First-principles data

(100) tetragonal Fe2RhAu surface (space group I4/mmm, #139), 5.7 Å film by MS-B86bl -> magnetization M 1.81 μB/atom
Ba5CrN5 (space group C2/m), Si substituting for N (site 1 of 3), 1 in 20 by r2SCAN -> energy of substitution 2.43 eV
monoclinic Mo2S2SeTe (space group Cm, #8) by MACE-MPA-0+D3(BJ) (machine-learned potential) (remark: without LO-TO splitting) -> highest Γ-point phonon frequency 410 cm-1
tetragonal MgLaSn2 (space group I-42m, #121), strontium replacing lanthanum (Sr(La)) (12-fold site), 1 in 8 by SevenNet-l3i5 (machine-learned potential) -> energy of substitution 0.56 eV
rhombohedral Ti3GaO6 (space group R3, #146) by MACE-MPA-0 (machine-learned potential) -> bulk elastic modulus 200 GPa
Co7Al12 (space group P-1), Zn substituting for Al (site 4 of 6), 1 in 24 by PET-OMat-S (machine-learned potential) -> energy of substitution 0.84 eV
HgZn4SeTe4 (space group R3m), Sb substituting for Hg, 1 in 4 by r²SCAN+D3(BJ)-ATM -> energy of substitution 1.73 eV
monoclinic V2Sn2S5Se3 (space group Pm, #6) by PBEsol+DMFT -> largest local d moment surviving at long times in the paramagnet 1.011 μB, largest unscreened (instantaneous) d-shell local moment 1.968 μB